Simulation summary

Task: estimate the PBEsol result for a neutral Zn vacancy defect (Vac_{Zn}) (site 2 of 6) in GaMg3Zn8 in Cm (supercell of 36 atoms).
Answer: density of states within about 0.4 eV of the Fermi level 0.296 states/eV per atom

Q: What does PBE0 give for CsO8RbSe2Sr in R3m (remark: doubtful: it includes the strain energy of another functional's geometry)?
A: The energy of mixing from Rb2SrSe2O8 and Cs2SrSe2O8 in the R-3m structure is 3.098 meV/atom.

Task: estimate the HSE06+D3(BJ) result for a neutral Hf vacancy defect (Vac_{Hf}) (next to 6 Te) in ordered Hf0.5Zr0.5SeTe in P3m1 (48-atom host supercell, chemical potentials taken from the elemental phases) (remark: doubtful: it includes the strain energy of another functional's geometry).
Answer: formation energy 5.51 eV

Q: What does r2SCAN give for the (10-10) facet of Cu2IrSc4Zn in R-3m (5.3 Å thick film)?
A: The density of states within about 0.2 eV of the Fermi level is 0.819 states/eV per atom.

Task: estimate the HSE06 result for Ag3PdSc4 in P4/mmm.
Answer: density of states within about 0.4 eV of the Fermi level 0.598 states/eV per atom

Q: What does MACE-MPA-0 (machine-learned potential) give for ordered KI0.5Br1.5 in C2/m?
A: The shear modulus (Hill average) is 1.77 GPa, the Young's modulus (Hill average) is 5.01 GPa, the highest zone-centre vibration of the computed cell is 194.0 cm⁻¹, the energy of mixing from KBr2 and KI2 in the C2/m structure is -49.96 meV/atom, the Poisson's ratio (Hill average) is 0.419 and the longitudinal speed of sound in a polycrystal is 2.168 km/s.

Q: What does HSE06 give for CuPt8 in I4/mmm?
A: The formation energy is -0.09 eV per atom.

Task: estimate the r2SCAN result for Ta at the Ca position (Ta_{Ca}) (14-fold site) in As3Ca5 in P6_3/mcm (sublattice concentration 1/20).
Answer: lattice constant a 8.463 Å, lattice constant c 6.649 Å, mean distance from the doped site to its 14 nearest neighbours 3.234 Å and change in volume per atom -3.078 %

Q: What does PBEsol give for a neutral Ag vacancy (10-fold site) in Ag5F3Br2 in C2/m (30-atom cell)?
A: The calculated gap between filled and empty levels is 0.000 eV.

Task: estimate the PBEsol result for Al at the Ge position (Al_{Ge}) (next to 4 Co, 1 Pd and 4 Pt) in Co2Ge2PdPt in P4mm (sublattice concentration 1/8).
Answer: substitution energy -0.30 eV

Task: estimate the HSE12 result for Ag2AlGaTe4 in P21 (remark: doubtful: it includes the strain energy of another functional's geometry).
Answer: energy of mixing from AgGaTe2 and AgAlTe2 in the P21/c structure 0.884 meV/atom

Q: What does PBEsol give for the (001) facet of Cu2NiTi in P4/nmm (10.4 Å thick film)?
A: The surface energy is 2.32 J/m².